First-principles data

r2SCAN+U with spin-orbit coupling run on MnHfO₃ (R3c, No. 161) finished: canting angle of the magnetic moments = 0.18 degrees, net canted moment per magnetic ion = 0.014 Bohr magnetons
the calculation of canting by spin-orbit coupling (symmetry alone) run on hexagonal CsMnF₃ (P6₃/mmc, No. 194) finished: canting angle of the magnetic moments = 0.00 degrees, net canted moment per magnetic ion = 0.000 Bohr magnetons, net magnetization μ_0M due to spin canting = 0 mT
r2SCAN+U with spin-orbit coupling run on BiMnO(BO3) (Pnma) finished: canting angle of the magnetic moments = 0.00 degrees, net canted moment per magnetic ion = 0.000 Bohr magnetons